{"formula": "monoclinic calcium nickel oxide CaNi3O6", "sg": "C2/m, no. 12", "case": "compare: mixture", "xc": "DFT (PBE)", "equilibrium volume V0 (GGA-PBE) [Å3/atom]": 11.89, "PBE formation energy [eV per atom]": -1.243, "largest atom-resolved magnetic moment from GGA-PBE [μB]": 0.84}
{"formula": "monoclinic potassium cobalt fluoride KCo2F6", "sg": "Cm, no. 8", "xc": "r2SCAN+U fit to orders", "spin-wave bandwidth (total-energy mapping method) [meV]": 70, "Weiss temperature θ from a fit to spin-configuration energies [K]": -400, "spin-wave velocity (total-energy mapping) [km s⁻¹]": 17.9, "mean-field Néel temperature T_N from energy mapping [K]": 456}